formula	space group	system	theory	distance from Hf to P (the 4 nearest P) [Å]	stretching force constant between Hf and P (the 4 nearest P) [eV/Å²]
cubic InP	No. 216	substitutional Hf impurity at the In site (Hf_In), charge state +1	DFT-r2SCAN	2.51	8.1